First-principles data

| Crystal | Symmetry | Case | Theory | Remark | Result |
|---|---|---|---|---|---|
| (001)-oriented MnP-type PdGe surface | Pnma | 6.2 Å slab | DFT-PBEsol | - | density of states within about 0.2 eV of the Fermi level 0.470 states/eV per atom |
| TaMoS4 | Pmmn | sheet, 2 layers | DFT (LDA) | - | density of states within about 0.2 eV of the Fermi level 0.446 states/eV per atom |
| (110)-oriented Ru2PtCoAl2 surface | P4mm | 8.2 Å slab | DFT-PBEsol | - | density of states within about 0.2 eV of the Fermi level 1.016 states/eV per atom; spin polarisation near the Fermi level 7.06 %; largest spin moment on one atom 1.294 μB |
| BaPtSi3 | I4mm | - | DFT (LDA) | - | density of states within about 0.2 eV of the Fermi level 0.329 states/eV per atom |
| TaRuNiAl | P4mm | - | DFT-PBEsol | - | density of states within about 0.2 eV of the Fermi level 0.839 states/eV per atom; mean Fermi velocity 3.416 10⁵ m/s; shear modulus (Hill average) 63.66 GPa; Young's modulus (Hill average) 173.5 GPa; elastic constant C11 274.9 GPa; elastic constant C12 148.9 GPa |
| PdNi | R-3m | (11-20) surface, 4.0 Å film | DFT (LDA) | - | density of states within about 0.2 eV of the Fermi level 1.885 states/eV per atom; spin polarisation near the Fermi level -72.39 %; largest spin moment on one atom 0.923 μB |
| (0001)-oriented Mn3Ir surface | P63/mmc | 7.9 Å slab | DFT-PBE | doubtful | density of states within about 0.2 eV of the Fermi level 1.127 states/eV per atom |
| (001)-oriented WGeSi surface | Cmcm | 6.9 Å slab | DFT (LDA) | - | density of states within about 0.2 eV of the Fermi level 0.661 states/eV per atom |
| IrCoGeSi | P21 | - | DFT-PBEsol | - | density of states within about 0.2 eV of the Fermi level 0.306 states/eV per atom |
| CoAuSi2 | Pmn21 | (100) surface, 7.0 Å film | DFT-PBEsol | - | density of states within about 0.2 eV of the Fermi level 0.580 states/eV per atom |
| (100)-oriented ordered PtGe0.5Si0.5 surface | Pmn21 | 3.7 Å slab | DFT-PBEsol | - | density of states within about 0.2 eV of the Fermi level 0.543 states/eV per atom |
| 3R-NbSe2 | - | free-standing 2D crystal, N = 2 layers | DFT-PBEsol | - | density of states within about 0.2 eV of the Fermi level 0.867 states/eV per atom |
| (100)-oriented tetragonal CsO2 surface | I4/mmm | 4.5 Å slab | DFT-PBE | - | density of states within about 0.2 eV of the Fermi level 2.089 states/eV per atom |
| L12 TaCo3 | Pm-3m | - | DFT-PBEsol | doubtful | density of states within about 0.2 eV of the Fermi level 0.913 states/eV per atom |
| Fe2Co5 | - | (100) thin film, film thickness ~8 Å, {310}-oriented with respect to the parent cubic axes, Ti in place of the outermost Fe | DFT (r2SCAN) | doubtful | density of states within about 0.2 eV of the Fermi level 0.788 states/eV per atom; spin polarisation near the Fermi level -57.67 %; largest spin moment on one atom 2.795 μB |
| TaWO4 | Cmmm | (010) surface, 14.2 Å film | DFT (LDA) | - | density of states within about 0.2 eV of the Fermi level 0.505 states/eV per atom |
| InVSe4 | Pmn21 | free-standing 2D crystal, number of layers: 1 | DFT (LDA) | - | density of states within about 0.2 eV of the Fermi level 0.404 states/eV per atom |
| W2B | I4/mcm | - | DFT-PBEsol | - | density of states within about 0.2 eV of the Fermi level 0.575 states/eV per atom |
| (110)-oriented TiNbRu2 surface | P4/mmm | 8.6 Å slab | DFT (r2SCAN) | doubtful | density of states within about 0.2 eV of the Fermi level 0.675 states/eV per atom |
| CV2 | Pbcn | (010) surface, 8.6 Å film | DFT-PBE | - | density of states within about 0.2 eV of the Fermi level 0.848 states/eV per atom |
| (110)-oriented fcc Ca surface | Fm-3m | 5.8 Å slab | DFT-PBE | - | density of states within about 0.2 eV of the Fermi level 1.619 states/eV per atom |
| (001)-oriented cubic Mo4GaSe8 surface | - | 10.1 Å slab | DFT-PBEsol | - | density of states within about 0.2 eV of the Fermi level 0.387 states/eV per atom; spin polarisation near the Fermi level -6.21 %; largest spin moment on one atom 0.117 μB |
| (10-10)-oriented ZrTi2N3 surface | P-3m1 | 5.3 Å slab | r²SCAN+rVV10 | doubtful: the average over energy may be far from the value at the Fermi level itself, and can even change the other way | density of states within about 0.2 eV of the Fermi level 0.397 states/eV per atom |
| (001)-oriented ScGe surface | Cmcm | 9.3 Å slab | DFT-PBEsol | - | density of states within about 0.2 eV of the Fermi level 0.490 states/eV per atom |
| (100)-oriented SrCuMnAs2 surface | I-4m2 | 6.0 Å slab | DFT-PBEsol | - | density of states within about 0.2 eV of the Fermi level 0.627 states/eV per atom; spin polarisation near the Fermi level 16.00 %; largest spin moment on one atom 3.408 μB |
| (111)-oriented HgAg3 surface | Pm-3m | 7.1 Å slab | DFT (LDA) | - | density of states within about 0.2 eV of the Fermi level 0.275 states/eV per atom |
| (001)-oriented MoSi2-type CuZr2 surface | - | 5.5 Å slab | DFT-PBEsol | - | density of states within about 0.2 eV of the Fermi level 2.000 states/eV per atom |
| (010)-oriented B33 ZrNi surface | Cmcm | 14.8 Å slab | DFT (LDA) | - | density of states within about 0.2 eV of the Fermi level 0.882 states/eV per atom |
| (100)-oriented LaNi2Ge2 surface | I4/mmm | 8.3 Å slab | DFT-PBEsol | - | density of states within about 0.2 eV of the Fermi level 0.683 states/eV per atom |
| ThCr2Si2-type LaCo2P2 | I4/mmm | (101) surface, 7.1 Å film | DFT-PBEsol | - | density of states within about 0.2 eV of the Fermi level 0.599 states/eV per atom; largest spin moment on one atom 0.000 μB |
| (001)-oriented TaB surface | Fm-3m | 13.8 Å slab | DFT-PBE | - | density of states within about 0.2 eV of the Fermi level 0.175 states/eV per atom |
| ordered Hf0.5Zr0.5 | R-3m | - | vdW-DF-cx | - | density of states within about 0.2 eV of the Fermi level 1.530 states/eV per atom; mean Fermi velocity 4.443 10⁵ m/s |